the product complex of the gas-phase protolysis Al(CH3CH(CH3)O)(CH3)2 + HCOOH → Al(HCOO)(CH3)2 + CH3CH(CH3)OH (total electron spin 0) was studied in PW6B95-D3(BJ)//ωB97X-D3(BJ) (remark: not checked against measurements), where its enthalpy at 298 K relative to the separated reactants equals -152.0 kJ/mol. the reactant complex of the gas-phase reaction Al(CH3CH(CH3)O)(CH3)2 + Si(OH)3(Si(OH)3) → Al(Si(OH)3)(CH3)2 + Si(OH)3(OCH(CH3)2) (singlet; second reactant: a molecular model of an oxygen vacancy, which is an Si-Si bond; surface modeled: silica) was studied in r²SCAN-D4//ωB97X-D3(BJ) (remark: not checked against measurements), where its enthalpy at 298 K relative to the separated reactants equals -121.5 kJ/mol. Within PBE0-D3(BJ)//ωB97X-D3(BJ) (ωB97X-V for some structures), the product adduct in the gas-phase ligand-exchange reaction of WOF4 with AlH3 to give WH(O)F3 and AlH2F (total electron spin 0) (remark: not checked against measurements) is found to have an enthalpy at 298 K relative to the separated reactants of -154.4 kJ/mol. Within PW6B95-D3(BJ)//ωB97X-D3(BJ), the reactant complex of the gas-phase abstraction Ru(CH2CHCHCH2)(PhEt) + OH → Ru(cyclo[C(CH2CH2)CHCHCHCHCH])(CH2CHCHCH2) + H2O (doublet; PhEt: ethylbenzene) (remark: not checked against measurements) is found to have an enthalpy at 298 K relative to the separated reactants of -132.9 kJ/mol. the reactant complex of the gas-phase oxygen transfer MoCp2 + N2O → MoOCp2 + N2 (total spin 1) was studied in ωB97M-V//ωB97X-D3(BJ) (remark: not checked against measurements), where its enthalpy at 298 K relative to the separated reactants equals -11.2 kJ/mol. the product adduct in the gas-phase ligand-exchange reaction of HfF4 with TiCl4 to give HfClF3 and TiCl3F (total electron spin 0) was studied in ωB97M-V//ωB97X-D3(BJ) (remark: not checked against measurements), where its enthalpy at 298 K relative to the separated reactants equals -60.2 kJ/mol. a ligand-exchange intermediate for NbBr5(g) + AlH3(g) → NbHBr4(g) + AlH2Br(g) (singlet, with both the reactant and the product bonds) was studied in r²SCAN-D4//ωB97X-D3(BJ) (remark: not checked against measurements), where its enthalpy at 298 K relative to the separated reactants equals -128.8 kJ/mol. an intermediate of the gas-phase ligand exchange Pt(CH3)2(cod) + AlH3 → PtH(CH3)(cod) + AlH2(CH3) (singlet, with both the old and the new bonds; cod: 1,5-cyclooctadiene) was studied in ωB97M-V//ωB97X-D3(BJ) (remark: not checked against measurements), where its enthalpy at 298 K relative to the separated reactants equals -84.3 kJ/mol. Within PBE0-D3(BJ)//ωB97X-D3(BJ), the product adduct in the gas-phase ligand-exchange reaction of NbCl5 with Al(C2H5)3 to give Nb(C2H5)Cl4 and Al(C2H5)2Cl (total electron spin 0) (remark: not checked against measurements) is found to have an enthalpy at 298 K relative to the separated reactants of -137.6 kJ/mol. Within PBE0-D3(BJ)//ωB97X-D3(BJ), an intermediate of the gas-phase oxidative addition Rh(MeCp) + Si2H6 → Rh(MeCp)(SiH3)2 (2S + 1 = 3, old and new bonds coexisting) (remark: not checked against measurements) is found to have an enthalpy at 298 K relative to the separated reactants of -153.0 kJ/mol. Within PW6B95-D3(BJ)//ωB97X-D3(BJ), the product complex of the gas-phase reaction Hf(CH3O)(MeCp)2(CH3) + Si(NH2)4 → Hf(MeCp)2(CH3)(NH2) + Si(NH2)3(OCH3) (singlet; second reactant: a molecular model of an amino group; surface modeled: silicon nitride) (remark: not checked against measurements) is found to have an enthalpy at 298 K relative to the separated reactants of -14.4 kJ/mol. Within r²SCAN-D4//ωB97X-D3(BJ), the product complex of the gas-phase ligand exchange Mo(CH2CHCH2)Cp(CO)2 + BH3 → MoHCp(CO)2 + BH2CH2CHCH2 (singlet) (remark: not checked against measurements) is found to have an enthalpy at 298 K relative to the separated reactants of -76.7 kJ/mol.